First-principles data

When Nb₃WTe₂S₂Se₄ [Pm] is calculated with LDA (remark: doubtful: it includes the strain energy of another functional's geometry), the E_form is -0.8 eV per atom.

When Mg₃Al₂P₄ [C2/c] is calculated with PBEsol, the E_form is -0.6 eV per atom.

We ran r2SCAN+D3(BJ) on Bi3SbS2Te4 [R3m] and found that its E_form is -0.3 eV per atom.

When LiFeSe₂ [P6₃mc] is calculated with PBEsol, the E_form is -0.6 eV per atom.

We ran rMS-RPBEl on BaAu₂SnSeS₃ [P1] (remark: doubtful: it includes the strain energy of another functional's geometry) and found that its E_form is -0.7 eV per atom.

When Ruddlesden–Popper Li₂SrNb₂O₇ [I4/mmm] is calculated with PBEsol, the E_form is -2.8 eV per atom.

We ran r2SCAN on Lu₂YAlO₆ [R3̄] and found that its E_form is -3.6 eV per atom.

When Y₂Hf₃N₄ [P3̄m1] is calculated with HSE06, the E_form is -1.7 eV per atom.

We ran r2SCAN on Pb₂HgSeTe₂ [Imm2] and found that its E_form is -0.4 eV per atom.

When CaWO4 (I41/a) is measured, the formation enthalpy is -1641 kJ/mol (tetragonal). We ran PBEsol on tetragonal calcium tungstate and found that its E_form is -2.7 eV per atom.

We ran r2SCAN-L on BaYPt4 [F-43m] and found that its E_form is -0.9 eV per atom.

When KTlI₂ [R3̄m] is calculated with SevenNet-0 (machine-learned potential), the E_form is -1.2 eV per atom.

We ran rev-vdW-DF2 on Mn₂CAs₂O₂ [C2/m] and found that its E_form is -0.3 eV per atom.

We ran HSE06 on NaCd2GaO4 [I-42m] and found that its E_form is -1.5 eV per atom.

We ran PBEsol on Au2GeS3 [Imm2] and found that its E_form is -0.1 eV per atom.

When ScZrCoSi2 [C2/m] is calculated with PBEsol, the E_form is -1.0 eV per atom.